First-principles data

When the (130) surface of MgZnO2 (space group Pmc21) is calculated with r²SCAN, the surface energy σ is 1.3 J/m².
When an In4Te(231) slab (space group I4/m) is calculated with r2SCAN+rVV10 (remark: perhaps lowered by a distortion), the surface energy σ is 0.4 J/m².
When a PbMn2Cl6(20-21) slab (space group P-31m) is calculated with r2SCAN+U+rVV10, the surface energy σ is 0.4 J/m².
We ran r²SCAN on a CsPrTa2O7(001) slab (space group P4/mmm) and found that its surface energy σ is 0.3 J/m².
When a KInTe2(110) slab (space group I4/mcm) is calculated with r²SCAN (remark: may be polar), the surface energy σ is 0.6 J/m².
We ran r²SCAN on a Zr2PS(01-18) slab (space group R3m) and found that its surface energy σ is 1.0 J/m².
We ran r2SCAN+rVV10 on the (102) facet of potassium trifluoromethoxide (KCOF3) (space group P21/c) and found that its surface energy σ is 0.2 J/m².
We ran r²SCAN on a Ba3In2P4(100) slab (space group C2/c) and found that its surface energy σ is 0.5 J/m².